First-principles data

## CrFe4Si3 [Im-3m]
DFT (PBE) results
energy of formation: -0.39 eV per atom